Simulation summary

* bare TiN(100), reaction CH3S* → CH3* + S* at a full inhibitor layer of methanethiol (bound by MeSH → CH3S* + ½ H2; 6.2 per nm²), 1.78 nm² cell: transition-state theory on r2SCAN+rVV10 (remark: this method missed its lab check on layers' densities and losses; the products may lie far above their lowest places) log10 of the reverse rate constant in s⁻¹ (250 °C) 4.4
* bare TiSi2 (C54) (001), reaction HfCl4 → HfCl3* + Cl* at a full inhibitor layer of trimethoxy(propyl)silane (bound by Si(nPr)(OMe)3 → SiC5H13O2* + CH3O*; 1.3 per nm²), 1.57 nm² cell, gas at 10 Pa: transition-state theory on r2SCAN+rVV10 (remark: not checked against measurements; from a constrained structure, not a true saddle; the inhibitors move aside, over an unknown barrier; the slab has a lower form; with estimated vibrations) log10 of the reverse rate constant in s⁻¹ (250 °C) 9.5, log10 of the reaction probability per collision (250 °C) 0.0
* clean W(110), reaction Mo(cht)(CO)3 → Mo(cht)(CO)2* + CO* (Mo(cht)(CO)3 = tricarbonyl(cycloheptatriene)molybdenum) at a full inhibitor layer of 3-hexyne (bound by hexyne → C6H9* + ½ H2; 3.4 per nm²), 1.48 nm² cell, gas at 10 Pa: transition-state theory on r2SCAN+rVV10 (remark: not checked against measurements; a product has no bond to the surface, and might desorb; an unconfirmed saddle; with estimated vibrations) log10 of the reverse rate constant in s⁻¹ (250 °C) 11.8
* amorphous HfO2 with 6.7 OH per nm², reaction [C5H9O2]* + Hf(NMe2)4 → NMe2* + [C5H9O2]Hf(NMe2)3* (Hf(NMe2)4 = tetrakis(dimethylamido)hafnium) at a full inhibitor layer of pivalic acid (bound by tBuCOOH + OH* → C5H9O2* + H2O; 3.3 per nm²), 1.19 nm² cell, gas at 10 Pa: transition-state theory on rev-vdW-DF2//r2SCAN+rVV10 (remark: not checked against measurements; a chelated product may be lower; a higher saddle may lie on the way; a product has no bond to the surface, and might desorb; an unconfirmed saddle; one patch of a glass that a learned potential made; with estimated vibrations) log10 of the reverse rate constant in s⁻¹ (250 °C) 1.2
* clean Ru(0001), reaction Ru(chd)(CO)3 → Ru(chd)(CO)2* + CO* (Ru(chd)(CO)3 = tricarbonyl(1,3-cyclohexadiene)ruthenium) at a full inhibitor layer of pyridine (bound by pyridine → pyridine*; 2.5 per nm²), less one molecule per cell,, 1.57 nm² cell, gas at 10 Pa: transition-state theory on optB88-vdW//r2SCAN+rVV10 (remark: not checked against measurements; from a constrained structure, not a true saddle; other bonds change too; with estimated vibrations) log10 of the reverse rate constant in s⁻¹ (250 °C) 7.7, log10 of the reaction probability per collision (250 °C) 0.0
* clean Mo(110), reaction Mo(NMe2)4 → C8H23MoN4* + H* (by C-H scission; Mo(NMe2)4 = tetrakis(dimethylamido)molybdenum) at a full inhibitor layer of butanethiol (bound by BuSH → C4H9S* + ½ H2; 5.9 per nm²), less one molecule per cell,, 1.54 nm² cell, gas at 10 Pa: transition-state theory on rev-vdW-DF2//r2SCAN+rVV10 (remark: not checked against measurements; a higher saddle may lie on the way; a product has no bond to the surface, and might desorb; an unconfirmed saddle; with estimated vibrations) log10 of the reverse rate constant in s⁻¹ (250 °C) -10.5
* amorphous TiO2 with 4.1 OH per nm², reaction MoCl5 → MoCl4* + Cl* (with one of the surface's O pulled off it and onto the Mo), 1.46 nm² cell, gas at 10 Pa: transition-state theory on rev-vdW-DF2//r2SCAN+rVV10 (remark: this method missed its lab check on sticking probabilities; a higher saddle may lie on the way; one patch of a glass that a learned potential made; other bonds change too) log10 of the reverse rate constant in s⁻¹ (250 °C) 5.8
* amorphous SiO2 with 4.1×10¹⁴ OH/cm², reaction O-H* + GaCl3 → O-GaCl2* + HCl, 1.45 nm² cell, gas at 10 Pa: transition-state theory on r2SCAN+rVV10 (remark: this method missed its lab check on sticking probabilities; one patch of a glass that a learned potential made; the reference surface relaxed to a lower form; the slab has a lower form) log10 of the reverse rate constant in s⁻¹ (250 °C) 12.3, log10 of the reaction probability per collision (250 °C) -0.1
* Cu2O(100) with a bridging OH density of 5.6 nm⁻², as a model of the native oxide on Cu, reaction MoO2Br2 → MoO2Br* + Br* (with one of the surface's OH pulled off it and onto the Mo), 1.43 nm² cell, gas at 10 Pa: transition-state theory on r2SCAN+rVV10 (remark: this method missed its lab check on sticking probabilities) log10 of the reverse rate constant in s⁻¹ (250 °C) 4.6
* AlN(0001) slab in which three of every four top aluminum atoms carry NH2 and the fourth carries NH3, reaction N-H* + HfCpCl3 → N-Hf(C5H5)Cl2* + HCl (HfCpCl3 = trichloro(cyclopentadienyl)hafnium), 1.00 nm² cell, gas at 10 Pa: transition-state theory on ωB97M-V//r2SCAN+rVV10 (remark: r2SCAN+rVV10 missed its lab check on sticking probabilities; the adsorbed by-product has given its proton to another atom; the polar slab has an unscreened field) log10 of the reverse rate constant in s⁻¹ (250 °C) 9.3
* disordered RuO2 on Ru(0001) with an OH density of 3.8 nm⁻² (ruthenium native-oxide model), reaction HfCl4 → HfCl3* + Cl*, 1.57 nm² cell, gas at 10 Pa: transition-state theory on optB88-vdW//r2SCAN+rVV10 (remark: r2SCAN+rVV10 missed its lab check on sticking probabilities; a structure isn't fully relaxed; from a constrained structure, not a true saddle; its electronic state is in doubt; one patch of a glass that a learned potential made; with estimated vibrations) log10 of the reverse rate constant in s⁻¹ (250 °C) 8.7
* hydroxylated monoclinic ZrO2(-111) with 4.5 bridging OH nm⁻², reaction O-H* + HfCl4 → O-HfCl3* + HCl, 1.33 nm² cell, gas at 10 Pa: transition-state theory on HSE06-D3(BJ)//r2SCAN+rVV10 (remark: r2SCAN+rVV10 missed its lab check on sticking probabilities; a higher saddle may lie on the way; an unconfirmed saddle; the saddle covers only part of the step; the saddle may be that of another motion; with estimated vibrations) log10 of the reverse rate constant in s⁻¹ (250 °C) 11.1, log10 of the reaction probability per collision (250 °C) 0.0